DFT results

Crystal & Space group & System & Method & Remark & Result \\
\hline
LaCo2B2 & I4/mmm & at 6 GPa & HSE06 & - & average DOS within approximately ±0.2 eV of the Fermi level 0.270 states/eV per atom \\
PdPb$_{2}$ & I4/mcm & keeping the PdIn$_{2}$ lattice & PET-MAD-S 1.6 (machine-learned potential) & without LO-TO splitting & highest Γ-point phonon frequency 194 cm⁻¹ \\